Calculated properties

1. β-Ga$_{2}$Se$_{3}$, -1% biaxial strain in the (100) plane: PBE strain energy 1.520 meV atom⁻¹, average in-plane normal stress (+ tensile, − compressive) -0.758 GPa
2. rhombohedral In$_{2}$Ga$_{2}$As$_{3}$Sb (space group R3m): SevenNet-l3i5 (machine-learned potential) softest optical mode frequency at q = 0 (negative if unstable) 29.88 cm^-1
3. monoclinic Sn$_{4}$GeS$_{3}$Te$_{2}$ (space group Cm), +1.5% uniaxial strain along [010]: PBEsol strain energy 1.074 meV atom⁻¹, σ$_{uniaxial}$ (tensile > 0) 0.903 GPa
4. LiLaCdP2 (space group Pmmm), at 5 GPa: PBEsol volume per atom 18.0 A^3/atom
5. tetragonal Ti$_{2}$NbN$_{3}$ (space group I4/mmm): PET-OMAD-S (machine-learned potential) C44 103.1 GPa, Poisson's ratio from the Hill-averaged bulk and shear moduli 0.263, speed of sound (longitudinal, polycrystalline) 8.307 km s⁻¹, transverse sound velocity v$_{t}$ of the polycrystalline aggregate 4.709 km s⁻¹, Debye characteristic temperature from elastic data 730.0 K
6. orthorhombic NiSiSb (space group Pbca): PBE formation energy from the elements -0.19 eV/atom
7. LiInNCl (space group R3m): optB88-vdW formation energy from the elements -0.92 eV/atom
8. monoclinic PbSi$_{5}$C$_{2}$Ge$_{4}$ (space group Pm): PET-MAD-S 1.6 (machine-learned potential) formation energy from the elements 0.33 eV/atom
9. GaN, +1.5% biaxial strain in the (0001) plane: r2SCAN+D3(BJ)-ATM hole effective mass (harmonic mean over directions) 0.400 m_0, strain energy 7.000 meV atom⁻¹, average in-plane normal stress (+ tensile, − compressive) 6.455 GPa; vs observed: unstrained GaN (P63mc): hole mass 0.6 m_e (300 K)
10. cubic KF (space group Fm$\bar{3}$m): PBE static ε$_{r}$ 6.5; vs observed: static permittivity 5.58 (NaCl structure, 350 K)
11. monoclinic Ga$_{4}$PAs$_{3}$ (space group Pm), at 2 GPa: PET-OMAD-S+D3(BJ) (machine-learned potential) volume per atom 20.8 A^3/atom
12. monoclinic Cs$_{2}$BiAsO$_{4}$ (space group C2): PET-OMat-S+D3(BJ) (machine-learned potential) softest optical mode frequency at q = 0 (negative if unstable) -82.08 cm^-1
13. cubic InB$_{3}$P$_{4}$ (space group P$\bar{4}$3m): GFN1-xTB (tight binding) volume per atom 15.6 A^3/atom
14. Pd6ZnBBi (space group P-6): LAK near-Fermi-level density of states (DOS, window half-width ≈ 0.2 eV) 0.419 states/eV per atom
15. monoclinic Co$_{5}$Pt$_{3}$Pd$_{2}$ (space group P2/m), spins alternating (010) planes: PBEsol crystal density 14.23 g cm⁻³, average nearest-neighbour interatomic distance 2.598 angstrom
16. tetragonal Au$_{2}$ZnO$_{4}$ (space group I4$_{1}$/amd): revPBE+D3(BJ) formation energy from the elements -0.19 eV/atom